Relaxed structures from a DFT study of an O vacancy near the interface of orthorhombic Hf0.5Zr0.5O2(100) on amorphous SiO2

They can include metastable forms and reference structures, such as a clean host or a free molecule. Learned potentials proposed many of the starting structures, and made any amorphous part.

A reaction's end (H2Hf25O173Si37Zr25), relaxed in HSE06:
262
Lattice="11.3069 0 0 0.0483 11.343 0 0 0 25.8547" pbc="T T T"
O 3.084 5.825 0.007
O 8.73 5.819 0.048
O 9.832 7.855 0.149
O 6.725 0.939 0.159
O 5.091 7.553 0.157
O 7.389 8.834 0.188
O 11.264 10.063 0.236
O 5.334 4.229 0.316
O 2.525 10.757 0.328
O 0.529 6.694 0.365
H 10.056 2.337 0.735
Hf 1.326 4.86 0.914
Hf 3.652 9.103 0.87
Zr 9.28 4.114 1.087
Zr 2.494 1.493 1.185
Hf 6.076 2.731 1.259
Zr 4.699 5.783 1.335
Hf 10.434 0.554 1.431
Hf 8.236 7.37 1.39
Zr 6.794 10.581 1.38
Zr 0.057 8.381 1.466
O 8.756 10.838 1.846
O 4.37 1.814 1.85
O 6.589 6.305 1.947
O 1.996 8.686 1.963
O 11.059 4.179 2.115
O 7.622 3.402 2.449
O 5.122 10.153 2.397
O 0.745 1.145 2.484
O 2.065 3.242 2.517
O 2.902 5.577 2.475
O 4.23 7.8 2.605
O 9.714 8.004 2.649
O 8.854 5.648 2.681
O 6.531 1.009 2.762
O 11 10.227 2.798
O 7.365 8.911 2.862
O 2.857 0.032 2.954
O 5.195 4.292 2.95
O 0.59 6.79 3.028
O 9.742 1.799 3.083
Zr 2.444 7.447 3.642
Zr 4.646 0.667 3.672
Zr 0.227 2.905 3.652
Zr 7.022 5.194 3.69
Zr 9.227 9.773 3.77
Hf 3.39 4.146 3.982
Hf 5.621 8.663 3.959
Hf 1.229 10.987 4.029
Hf 7.952 1.886 4.052
Hf 10.242 6.386 4.094
O 5.867 6.652 4.53
O 3.633 2.16 4.587
O 10.37 4.353 4.628
O 1.393 8.976 4.596
O 8.136 11.214 4.604
O 5.062 10.421 5.01
O 0.512 1.348 5.069
O 7.294 3.625 5.071
O 2.774 5.886 5.054
O 9.577 8.168 5.111
O 1.665 3.626 5.247
O 8.444 5.901 5.286
O 3.947 8.163 5.26
O 10.711 10.448 5.324
O 6.187 1.365 5.363
O 7.004 8.92 5.632
O 4.716 4.382 5.708
O 2.535 11.22 5.708
O 9.193 2.115 5.774
O 0.211 6.638 5.755
Zr 2.321 1.896 6.314
Zr 9.105 4.157 6.341
Zr 4.582 6.414 6.287
Zr 0.084 8.715 6.304
Zr 6.858 10.96 6.312
Hf 8.107 7.513 6.629
Hf 3.635 9.762 6.621
Hf 10.357 0.709 6.652
Hf 5.832 2.969 6.674
Hf 1.347 5.212 6.666
O 4.13 1.855 7.248
O 10.943 4.081 7.224
O 6.413 6.346 7.155
O 1.92 8.675 7.183
O 8.668 10.928 7.226
O 0.826 1.212 7.611
O 5.39 10.314 7.647
O 7.603 3.512 7.734
O 3.122 5.755 7.667
O 9.89 8.036 7.674
O 8.762 5.77 7.876
O 4.263 8.063 7.882
O 11.028 10.294 7.86
O 6.518 1.233 8.002
O 1.989 3.476 7.953
O 7.507 8.672 8.329
O 9.77 1.844 8.444
O 5.232 4.066 8.425
O 0.758 6.351 8.362
O 3.069 10.914 8.38
Zr 6.935 5.295 8.936
Zr 2.501 7.501 8.896
Zr 9.226 9.809 8.913
Zr 4.746 0.713 8.977
Zr 0.186 2.957 8.974
Hf 10.211 6.488 9.202
Hf 1.227 10.884 9.166
Hf 5.694 8.774 9.304
Hf 7.928 1.995 9.369
Hf 3.424 4.101 9.371
O 5.705 6.691 9.713
O 1.214 8.835 9.679
O 10.317 4.426 9.853
O 8.263 0.008 10.012
O 3.55 2.044 10.028
O 0.66 1.281 10.108
O 5.178 10.538 10.246
O 2.742 5.892 10.262
O 9.598 8.225 10.252
O 7.305 3.771 10.417
O 8.412 6.039 10.423
O 10.718 10.449 10.388
O 1.602 3.613 10.632
O 3.892 8.273 10.576
O 6.199 1.519 10.65
O 11.319 6.625 11.026
O 7.022 9.023 10.959
O 4.67 4.376 11.063
O 2.266 10.9 11.136
O 9.157 2.277 11.164
Zr 2.176 1.607 11.523
Zr 9.042 4.341 11.509
Zr 4.459 6.474 11.467
Zr 0.125 8.733 11.46
Hf 9.958 0.469 11.691
Zr 6.733 11.024 11.699
Hf 1.228 5.332 11.864
Hf 8.229 7.62 11.853
Hf 5.901 3.102 12.118
O 6.384 6.437 12.176
O 1.807 8.301 12.314
Hf 3.332 9.562 12.347
O 10.865 4.051 12.53
O 0.265 1.54 12.599
O 8.438 11.185 12.628
O 3 5.88 12.842
O 9.897 8.232 12.89
O 3.446 1.022 12.982
O 8.778 5.861 13.007
O 10.948 10.387 12.968
O 5.159 10.44 13.088
O 6.057 1.32 13.152
O 1.904 3.331 13.248
O 7.448 3.865 13.226
O 4.619 7.792 13.211
Si 0.293 2.925 13.405
O 7.289 8.345 13.546
O 4.529 3.465 13.58
Si 6.111 7.294 13.593
Si 4.771 0.546 13.792
O 0.8 5.896 13.79
Si 10.335 9.319 14.034
Si 7.814 5.198 14.152
O 2.705 9.902 14.222
Si 2.275 6.172 14.338
Si 3.159 3.554 14.381
O 6.505 6.078 14.635
O 0.305 8.768 14.837
O 11.121 2.715 14.877
O 9.194 9.589 15.142
O 2.893 4.928 15.176
O 2.523 7.481 15.226
Si 1.868 8.97 15.222
O 4.709 0.671 15.418
O 2.834 2.388 15.457
O 8.699 4.961 15.477
O 0.326 0.282 16.023
Si 11.078 1.781 16.187
Si 4.036 1.822 16.37
O 9.502 1.669 16.502
O 9.525 7.311 16.46
O 5.03 3.097 16.573
Si 9.204 8.898 16.619
Si 9.405 5.725 16.73
O 1.757 9.569 16.745
O 10.794 4.975 17.094
Si 0.497 10.485 17.194
O 0.552 2.607 17.332
O 7.446 2.943 17.426
O 7.761 9.072 17.379
O 10.418 9.643 17.409
Si 8.727 2.092 17.844
Si 5.988 3.466 17.816
O 3.543 1.395 17.858
Si 11.077 3.764 18.148
O 8.581 5.483 18.078
O 6.04 5.045 18.185
O 8.288 0.734 18.573
O 0.724 11.313 18.572
O 9.734 3.025 18.715
Si 7.059 8.822 18.839
Si 7.299 5.718 18.988
O 5.477 2.605 19.087
O 5.448 8.976 19.105
O 7.29 7.292 19.247
Si 4.125 1.756 19.346
O 0.654 4.253 19.378
O 1.354 6.783 19.726
O 7.77 9.845 19.862
O 0.63 9.268 20.032
Si 8.504 11.271 19.953
O 4.451 0.366 20.072
Si 0.283 10.828 20.053
O 10.033 11.033 20.317
O 7.442 4.964 20.398
Si 1.156 5.338 20.43
O 3.135 8.614 20.445
O 3.253 2.569 20.456
Si 1.598 8.133 20.585
Si 4.741 8.71 20.56
O 7.825 0.861 21.08
O 2.574 4.953 21.067
O 0.973 0.294 21.222
O 5.049 4.286 21.278
O 5.317 7.379 21.279
Si 3.553 3.777 21.529
O 5.152 9.862 21.627
Si 4.595 0.038 21.654
Si 6.578 4.536 21.688
O 0.125 5.491 21.673
O 1.091 7.874 22.108
Si 7.123 1.585 22.301
O 7.218 3.18 22.255
O 5.6 1.072 22.374
O 3.226 0.121 22.458
Si 1.669 0.43 22.659
O 6.587 5.708 22.803
Si 0.475 6.557 22.848
Si 5.572 6.965 22.822
O 3.4 3.46 23.114
O 1.456 1.9 23.287
O 4.169 6.614 23.511
O 7.923 1.162 23.632
O 6.27 8.162 23.686
O 1.156 10.702 23.748
O 1.681 6.08 23.799
O 10.481 6.725 23.775
Si 2.565 2.637 24.254
Si 2.935 6.779 24.549
O 2.762 8.291 25.09
Si 8.007 1.506 25.176
O 3.393 1.609 25.161
Si 6.017 8.608 25.196
Si 1.126 10.893 25.341
Si 10.327 6.351 25.361
H 9.202 0.682 25.509
O 1.89 3.436 25.53
O 10.783 4.72 25.575
O 5.297 10.002 25.611
O 7.939 3.025 25.697
O 0.617 1.033 25.831
